First-principles data

Calculations on monteponite (cadmium oxide) (uniaxial strain ∥ [001]: +2.25%) with LDA yield an E_strain of 2.760 meV per atom and a uniaxial normal stress (compression negative) of 3.139 GPa.